Calculated properties

a-InGaZnO (In:Ga:Zn = 3:1:2), O atom (bonded to 2 In and 1 Zn; 3.18 Å from the defect) at an O vacancy holding one H (charge +1; as H on metal; the missing O was bonded to 4 In; nearest metals In at 2.0 Å, In at 2.3 Å, In at 2.4 Å, In at 2.4 Å and In at 3.4 Å) by DFT-r2SCAN (remark: not checked against measurements; a learned potential made the glass; the structure isn't a minimum in HSE06; includes a lasting rearrangement of the glass; without the cell's charged background, about 0.2 eV higher per unit of positive charge; with the core hole its sign may differ) → initial-state O 1s core-level shift (CLS) from the mean O binding energy in the defect-free film 0.28 eV, O 1s BE shift (initial state only, same atom, defective minus pristine) 0.16 eV
polar orthorhombic (Pca21) Hf0.5Zr0.5O2 with Y on 6.25% of the cation sites and compensating vacancies on 1.56% of the O sites, (001) film at +3% biaxial strain, one quasi-random Hf15Zr15Y2O63 cell, uniform polarization reversal with oxygen crossing the cation planes, through Pbcm by DFT (LDA) (remark: not checked against measurements) → ferroelectric switching barrier 140.7 meV per formula unit, ΔE(reversed − initial), same dopant site occupancy 4.3 meV per formula unit, ½ΔP on switching, c-axis component 68.5 μC/cm2
isolated neutral Na–Cr atom pair, lowest electronic state found, head-on collision, vs. center-of-mass energy by scalar-relativistic PBE0 (remark: not checked against measurements) → minimum internuclear distance at a collision energy of 1 eV 2.001 Å, minimum internuclear distance at a collision energy of 3 eV 1.744 Å, minimum internuclear distance at a collision energy of 10 eV 1.421 Å, minimum internuclear distance at a collision energy of 30 eV 1.153 Å, minimum internuclear distance at a collision energy of 100 eV 0.864 Å, minimum internuclear distance at a collision energy of 300 eV 0.608 Å
a-InGaZnO4 model prepared by cooling at 270 K/ps, O atom (bonded to 2 In and 1 Zn at 1.94 to 2.07 Å), melt-quench model no. 5, without defects by HSE06 on r2SCAN geometries (remark: such values missed their lab check; a learned potential made the glass) → NQCC C_Q for ¹⁷O 3.95 MHz
gas-phase dissociative electron attachment e⁻ + HfI(NMe2)2 → HfI(NMe2)⁻ + NMe2 by r2SCAN-D4//ωB97X-D3(BJ) (remark: not checked against measurements) → thermodynamic energy threshold E_thr at 0 K 3.26 eV
the reaction AlH3(N(CH3)3)* → AlH3* + N(CH3)3* on Al/Sc-terminated Al3Sc(111) by harmonic transition-state theory on rev-vdW-DF2 (remark: this method missed its lab check on barriers; it probably has a faster way to split) → log10(k1/s⁻¹), forward step, T = 200 °C 7.0, log10(k1/s⁻¹), forward step, T = 300 °C 8.2, log10(k1/s⁻¹), forward step, T = 400 °C 9.0, common logarithm of the rate constant of the back reaction in s⁻¹ per site, at 300 °C and unit coverages 7.0, log10 of the reactive uptake coefficient per gas-surface collision at T = 300 °C 0.0
adsorbed layer of hydrogen atoms on ScSi(010) (Sc/Si-terminated, unit cell with c < a < b), 1.16 nm² surface supercell by rev-vdW-DF2 → work function at an adsorbate density of 6.9 nm⁻² 4.01 eV, average QTAIM (Bader) charge per adsorbate at 6.9 nm⁻² -0.61 e, work function at an adsorbate density of 9.5 nm⁻² 4.23 eV, average QTAIM (Bader) charge per adsorbate at 9.5 nm⁻² -0.61 e, work function at an adsorbate density of 12.0 nm⁻² 4.25 eV, average QTAIM (Bader) charge per adsorbate at 12.0 nm⁻² -0.62 e
the asymmetric 48.9° grain boundary (1 -4 0)/(-10 -2 7) (Σ51) in bcc W by DFT-r2SCAN → V_exc per unit area 0.31 Å, d_min(W-W) 2.47 Å
Al-terminated Al3Ti(110) surface with one Al atom at 1.1 Å depth replaced by Ag by BEEF-vdW on rescaled rev-vdW-DF2 geometries (remark: the same calculation in rev-vdW-DF2 missed its lab check on pure metals) → E_sub (Ag replacing Al, solid Ag and Al as references) 1.11 eV, segregation energy ΔE_seg referenced to a like site 4.0 Å beneath the surface (negative values favour this site) -0.47 eV
bare Rh(111), etch step NF3(g) → 2 F (each on 2 Rh) + F (on 3 Rh) + N (on 3 Rh) (NF3 breaking its N-F bond), 0.99 nm² cell by r2SCAN+rVV10 (remark: not checked against measurements; r2SCAN+rVV10's magnetism here may be an artefact) → binding energy of the reactant on the surface before reaction (negative if bound) -0.60 eV, reaction energy with the separated reactants as the zero of energy -6.99 eV
gaseous Cu(NH2)⁻, doublet, anion of: amidocopper by ωB97X-D3(BJ) → ω_harm (mode 1 of 6, numbered by increasing wavenumber) 481 1/cm, ω_harm (mode 2 of 6, numbered by increasing wavenumber) 496 1/cm, ω_harm (mode 3 of 6, numbered by increasing wavenumber) 625 1/cm, ω_harm (mode 4 of 6, numbered by increasing wavenumber) 1539 1/cm, ω_harm (mode 5 of 6, numbered by increasing wavenumber) 3448 1/cm, ω_harm (mode 6 of 6, numbered by increasing wavenumber) 3531 1/cm
CNH(ads) → NH(ads) + C(ads) on Ru(10-15) by RPBE//rev-vdW-DF2 → Ea from the adsorbed reactant 1.10 eV
Hf-doped InGaZnO4 (R3m, 11.1% of In sites substituted, 1.4×10²¹ cm⁻³), crystal with separate Ga and Zn layers, neutral dopants in a periodic supercell, undoped r2SCAN lattice parameters, Cs site symmetry, without SOC by TASK on r2SCAN geometries (remark: the same calculation in HSE06 missed its lab check; another form is close in energy, and other methods may prefer it) → Fermi energy referenced to the VBM 3.880 eV, upward shift of the absorption onset energy 1.224 eV, electron optical effective mass 0.489 m₀, unscreened Drude plasma energy 1.96 eV
hydrogenated amorphous silicon carbide (SiC:H) with 42% H (modelled as Si40C44H60), one HCl molecule, at one cell's lowest site, centred 2.44 Å from the nearest atom of the undisturbed glass, closest contact H to H 1.39 Å, at rest by r2SCAN+rVV10 (remark: the glass is a bond-switching model; for the intact gas, which may also react with the glass) → harmonic wavenumber ν̃ of the highest-frequency guest mode in a rigid glass matrix 2450 1/cm, 2nd highest harmonic vibrational wavenumber of the guest in the rigid glass 460 1/cm, rigid-host harmonic frequency ω of guest mode 3 (in descending order of frequency) 410 1/cm, 4th highest harmonic eigenfrequency of the guest with the glass immobilised 160 1/cm, 5th highest harmonic eigenfrequency of the guest with the glass immobilised 80 1/cm, 6th highest harmonic eigenfrequency of the guest with the glass immobilised 50 1/cm
isolated neutral Pt–Au atom pair, different orbitals for different spins, lowest state found by scalar-relativistic CCSD(T) (remark: unlike r2SCAN's) → net unpaired electron count at an internuclear distance of 1.3 Å 3
bare (0001) face of cobalt, reaction MoO2Cl2 → MoOCl2* + O*, 0.84 nm² surface unit cell by RPBE//r2SCAN+rVV10 (remark: r2SCAN+rVV10 missed its lab check on barriers) → activation barrier relative to the adsorbed state 0.69 eV, apparent barrier (transition state vs. separated reactants) 0.23 eV